* Zn15In (space group P-6m2), Au substituting for Zn (site 3 of 5), 1 in 45: PBEsol substitution energy E_sub -0.68 eV
* Ti2GaC MAX phase (space group P63/mmc), Se on the C site, 1/8 substitution: LDA (remark: doubtful: it includes the strain energy of another functional's geometry) substitution energy E_sub 2.24 eV
* Bi2Te3-type In2Te3, Sc on the In site, 1/14 substitution: r2SCAN+rVV10 substitution energy E_sub -2.30 eV
* Zr2Pt2GaBi (space group I-42d), Tl on the Ga site, 1/4 substitution: vdW-DF-C09 (remark: doubtful: it includes the strain energy of another functional's geometry) substitution energy E_sub 1.05 eV
* NbAgGa2 (space group P4/mmm), Zn substituting for Ga, 1 in 16: SevenNet-l3i5 (machine-learned potential) substitution energy E_sub -0.08 eV
* o-HfO2 (space group Pca21), Sc on the Hf site, 1/8 substitution: LDA (remark: doubtful: it includes the strain energy of another functional's geometry) substitution energy E_sub 2.75 eV
* Ag2ZnSnS4 (space group I-42m), Pb on the Ag site, 1/8 substitution: PBEsol+D3(BJ) (remark: doubtful: it includes the strain energy of another functional's geometry) substitution energy E_sub 0.62 eV
* Bi2OS2 (space group Ibam), Mg on the Bi site, 1/12 substitution: optB88-vdW (remark: doubtful: the cell isn't fully relaxed) substitution energy E_sub -1.46 eV
* HfSe3 (space group P21/m), B on the Se site (site 3 of 3), 1/24 substitution: r2SCAN+rVV10 (remark: doubtful: it includes the strain energy of another functional's geometry) substitution energy E_sub 4.30 eV
* B11 TiAg (space group P4/nmm), In substituting for Ag, 1 in 16: PBEsol substitution energy E_sub -0.21 eV
* pyrochlore Lu2Sn2O7, La on the Lu site, 1/8 substitution: HSE06 (remark: doubtful: it includes the strain energy of another functional's geometry) substitution energy E_sub 0.02 eV
* Y2AuZn3Ga4 (space group C222), Cd on the Ga site (site 1 of 3), 1/12 substitution: PBEsol substitution energy E_sub 0.41 eV
* Pd3Ag2Sn (space group P2/m), In on the Pd site (next to 6 Ag, 4 Pd and 2 Sn), 1/12 substitution: vdW-DF2 (remark: doubtful: it includes the strain energy of another functional's geometry) substitution energy E_sub 0.74 eV
* Ba2Zn4In3Sn (space group P-4m2), Au on the Zn site (site 2 of 3), 1/16 substitution: PET-OMat-S (machine-learned potential) substitution energy E_sub -0.46 eV
* LaAu2ZnGa (space group I-4m2), Ag on the Au site, 1/10 substitution: r2SCAN substitution energy E_sub 0.93 eV
* Hf4AlC2Se (space group P-6m2), Br on the Se site, 1/4 substitution: MACE-MPA-0 (machine-learned potential) substitution energy E_sub 1.07 eV
* AgCu19 (space group P-1), Li on the Cu site (site 9 of 10), 1/38 substitution: PBEsol substitution energy E_sub -0.08 eV
* YGa3 (space group Pm-3m), La on the Y site, 1/8 substitution: MACE-MPA-0 (machine-learned potential) substitution energy E_sub 0.26 eV
* PdIn (space group Pm-3m), W substituting for In, 1 in 16: SevenNet-0 (machine-learned potential) substitution energy E_sub 2.18 eV
* Nb2IrSi2 (space group C2/m), Bi on the Si site (next to 1 Ir, 7 Nb and 1 Si), 1/12 substitution: r2SCAN substitution energy E_sub 3.15 eV
* NiCuSn4 (space group P4/mmm), In on the Sn site, 1/16 substitution: WC (remark: doubtful: it includes the strain energy of another functional's geometry) substitution energy E_sub -0.09 eV
* In2Al3P2As3 (space group Cm), Be substituting for Al (next to 1 As and 3 P), 1 in 15: PBEsol substitution energy E_sub 1.22 eV
* Ba5Sr4Ca4 (space group P-1), La on the Sr site, 1/8 substitution: optB88-vdW (remark: doubtful: it includes the strain energy of another functional's geometry) substitution energy E_sub 0.45 eV
* ordered Cd0.6Hg0.2Zn0.2S (space group P1), Ga on the Cd site (site 1 of 3), 1/9 substitution: TM (remark: doubtful: it includes the strain energy of another functional's geometry) substitution energy E_sub 0.49 eV